DFT results

[r²SCAN+rVV10] Na3Ce3PuS8 (space group R-3m): on-site magnetic moment m_Ce = 0.83 μ_B, on-site magnetic moment m_Pu = 4.40 μ_B
[r²SCAN+U] Li2NiGe3O8 (space group P4332, No. 212): on-site magnetic moment m_Ni = 1.69 μ_B
[r2SCAN] FeTi3S6 (space group R-3, No. 148): on-site magnetic moment m_Fe = 3.30 μ_B, on-site magnetic moment m_S = 0.06 μ_B
[r2SCAN] KPt2F11 (space group Ibam): on-site magnetic moment m_Pt = 0.39 μ_B
[r2SCAN] Li2AgNp3S8 (space group R3m, No. 160): on-site magnetic moment m_Ag = -0.04 μ_B
[r2SCAN] Fe3Pd3Pt2 (space group Cmmm, No. 65): on-site magnetic moment m_Pt = 0.45 μ_B
[r2SCAN] LiZnF4 (space group P21/c, No. 14): on-site magnetic moment m_Zn = 0.30 μ_B
[r2SCAN] Fe2Ni5Pt2 (space group C2/m, No. 12): on-site magnetic moment m_Fe = 3.14 μ_B, on-site magnetic moment m_Pt = 0.32 μ_B